1. amorphous InGaZnO4 (cooled at 270 K/ps), Ga atom (bonded to 4 O; 3.63 Å from the defect) at an O vacancy (charge +2; the missing O was bonded to 1 In and 2 Zn; nearest metals Zn at 2.6 Å, Zn at 2.7 Å, In at 3.1 Å, Zn at 3.5 Å and Ga at 3.6 Å): r²SCAN (remark: not checked against measurements; a learned potential made the glass; includes a lasting rearrangement of the glass; without the cell's charged background, about 0.2 eV higher per unit of positive charge; with the core hole its sign may differ) initial-state Ga 1s core-level binding energy shift relative to the Ga average in the defect-free film -0.11 eV, ΔE_B(Ga 1s, initial state) with respect to the same site in the defect-free cell -0.21 eV